First-principles data

## rhombohedral CsHg3Cd3GeAs3Se12 (R3)
r2SCAN+rVV10 results
B_0: 27 GPa

## tetragonal Y2Au2In (P4/mbm)
r²SCAN results
intrinsic resistivity at 300 K: 43.5 μΩ-cm